bare W(110) slab, surface W atom (bonded to 10 W, and to C of the adsorbate; level with the adsorbate-free surface's top heavy atom; one of 4 alike) beside reacted CF3 (split into CF (on W) and 2 × F (on W)), at a coverage of 0.88/nm² by PBEsol ΔSCF on r²SCAN+rVV10 geometries (remark: its lab check passed, but had no case like this; other products may be lower) -> core-level W 4f7/2 binding energy (from the Fermi level, calibrated to one measured line) 31.17 eV, core-level W 4f7/2 binding-energy shift (relative to the substrate's own line) -0.23 eV